Calculated properties

Ge2SSe (Pmn21), I substituting for S, 1 in 8 | DFT-LDA (remark: doubtful: it relaxed to a cell whose proportions differ from the given one's by over 8%) | computed energy of the lowest unoccupied state relative to the highest occupied state 0.000 eV
ordered In0.75Ga0.25N (P3m1), neutral vacant indium site (site 1 of 3), periodic cell with 32 atoms | DFT (PBEsol) (remark: doubtful: the moment doesn't fit the electron count, so bands are partly filled on this k-mesh) | computed energy of the lowest unoccupied state relative to the highest occupied state 0.000 eV
Ge2Si (I-4m2), antimony substitutional on germanium (next to 4 Si), doped with 25% antimony | DFT-LDA | computed energy of the lowest unoccupied state relative to the highest occupied state 0.000 eV
Al4As3B2Sb3 (P3m1) | revPBE | computed energy of the lowest unoccupied state relative to the highest occupied state 0.000 eV
barium zirconate (I4/mcm), arsenic substitutional on oxygen (site 1 of 2), 1 in every 18 substituted | DFT-LDA | computed energy of the lowest unoccupied state relative to the highest occupied state 0.000 eV
AsBiSeTe2 (R3m), phosphorus substitutional on selenium, doped with 25% phosphorus | rVV10 | computed energy of the lowest unoccupied state relative to the highest occupied state 0.000 eV
SnSi4C5 (I-4m2), B substituting for C (site 3 of 3), 20% B | rVV10 | computed energy of the lowest unoccupied state relative to the highest occupied state 0.000 eV
Cs2O8RbTa (I-42m), arsenic substitutional on oxygen (7-fold site), 1 in every 16 substituted | HSE06+D3(BJ) | computed energy of the lowest unoccupied state relative to the highest occupied state 2.152 eV | net spin magnetisation per cell 1 μ_B | maximum atom-resolved spin moment 0.134 μ_B
ordered Sn0.25Ge0.75C (Pm), gallium substitutional on germanium (site 1 of 3), 1 in every 12 substituted | r2SCAN meta-GGA | computed energy of the lowest unoccupied state relative to the highest occupied state 0.000 eV
GeN4Si2 (P21/m), neutral interstitial silicon, periodic cell with 28 atoms | GFN1-xTB (tight binding) | computed energy of the lowest unoccupied state relative to the highest occupied state 2.185 eV
Al4As4In3P3 (R3m), germanium substitutional on phosphorus (site 3 of 3), 1 in every 12 substituted | DFT (PBEsol) | computed energy of the lowest unoccupied state relative to the highest occupied state 0.000 eV
Ge5Si (P3m1), neutral interstitial silicon, periodic cell with 24 atoms | GFN1-xTB (tight binding) | computed energy of the lowest unoccupied state relative to the highest occupied state 0.000 eV
ordered Sb2Se1.5Te1.5 (P-1), neutral vacant tellurium site (6-fold site), periodic cell with 30 atoms | DFT (PBEsol) | computed energy of the lowest unoccupied state relative to the highest occupied state 0.000 eV
ordered Sn0.8Ge0.2Se0.2Te0.8 (Cm) | DFT-LDA | computed energy of the lowest unoccupied state relative to the highest occupied state 0.036 eV
Pb3Ru4Si (R3), neutral vacant silicon site, periodic cell with 32 atoms | DFT-LDA | computed energy of the lowest unoccupied state relative to the highest occupied state 0.000 eV
ordered In0.8Al0.2P0.6As0.4 (Cm), selenium substitutional on phosphorus (next to 4 In), 1 in every 9 substituted | DFT-LDA | computed energy of the lowest unoccupied state relative to the highest occupied state 0.000 eV